Computed values

Ge(100)-(2×1) with every dimer capped by one OH and one H, the OH groups aligned on one side of the row, surface O atom (bonded to Ge, and to In of the adsorbate; level with the adsorbate-free surface's top heavy atom) beside the adsorbed product of the step O-H* + InMe3 → O-InMe2* + CH4, coverage 0.78 × 10¹⁴ cm⁻²
functional: r2SCAN+rVV10
remark: the product may have lower forms
bond length d(O-Ge): 1.73 Å
r(O_surf–In_ads): 2.09 Å